Calculated properties

## Ti4CN3 (space group #166), dilute Ir solute
r²SCAN results
heat of solution of Ir: 3.11 eV
heat of solution of Ir at saturation: 3.45 eV
change of volume by one atom of Ir: 1.1 Å³

## Mn6LiGe6 (space group #191)
r²SCAN results
remark: the magnetic order is undecided
magnetic moment: 1.1 μB/atom

## AuPd2La (space group #51)
r²SCAN results
density: 11.07 g/cm³
energy above competing phases: 23 meV/atom
cohesive energy: 4.67 eV/atom
states at Fermi level: 0.27 per eV per atom

## InAuSe2 (space group #121), neutral vacancy on the In sublattice
r2SCAN+rVV10 results
change of the net moment by a vacancy: 1 μB

## HgCu2GeTe4 (space group #121)
HSE06+D3 results
formation energy: -0.1 eV/atom

## WTi15S32 (space group #166)
r2SCANh results
largest atomic moment: 0.82 μB
magnetisation: 0.02 T

## Ti3GeO8 (space group Cmmm), (100) surface
r²SCAN results
ionization potential: 7.8 eV

## In3AgNa2 (space group #8)
r2SCAN+rVV10 results
formation energy: -0.2 eV/atom

## TcSc3 (space group #194)
r2SCAN+rVV10 results
volume: 20 Å³/atom

## TiHf4N4 (space group #87)
r²SCAN results
elongation of the equilibrium shape: 1
flatness of the equilibrium shape: 1.06
share of the equilibrium shape on its main form of face: 62 %
mean surface energy of the equilibrium shape: 1.753 J/m²
formation energy of a 5 nm particle: -1.540 eV per atom

## Cu2GdLiSb2 (space group #164)
r²SCAN results
density: 7.49 g/cm³
energy above competing phases: 12 meV/atom
cohesive energy: 3.70 eV/atom
states at Fermi level: 0.07 per eV per atom

## MgBiO3 (space group #14)
r²SCAN results
volume: 13 Å³/atom